Within DFT (r2SCAN), KPO₂NH (R3̄) (at 300 K) is found to have a heat capacity weighted anharmonic linewidth percent of frequency of 2.7.
SrCaB₅O₉Cl·H₂O (P1) (at 300 K) was studied in DFT (r2SCAN), where its heat capacity weighted anharmonic linewidth percent of frequency equals 2.9.
BaN (C2/m) (at 300 K) was studied in r2SCAN+rVV10, where its heat capacity weighted anharmonic linewidth percent of frequency equals 4.4.
RbHB₂P₂O₉ (P2₁/c) (at 300 K) was studied in DFT (r2SCAN), where its heat capacity weighted anharmonic linewidth percent of frequency equals 2.2.
Within DFT (r2SCAN), K₃HoP₂O₈ (P2₁/m) (at 600 K) is found to have a heat capacity weighted anharmonic linewidth percent of frequency of 5.4.
Within DFT (r2SCAN), Cs2LiNd(BO3)2 (Pbcm) (at 300 K) is found to have a heat capacity weighted anharmonic linewidth percent of frequency of 3.5.
BaN₃Cl (P2₁/m) (at 300 K) was studied in DFT (r2SCAN), where its heat capacity weighted anharmonic linewidth percent of frequency equals 2.5.
Sr₆CoC₂N₇ (P2₁2₁2) (at 300 K) was studied in DFT (r2SCAN), where its heat capacity weighted anharmonic linewidth percent of frequency equals 3.0.
Mn2(SO4)(OH)2 (C2/c) (at 300 K) was studied in r2SCAN+U, where its heat capacity weighted anharmonic linewidth percent of frequency equals 2.9.
Within DFT (r2SCAN), Li₃AlMo₂O₁₄As₂ (P1̄) (at 300 K) is found to have a heat capacity weighted anharmonic linewidth percent of frequency of 6.0.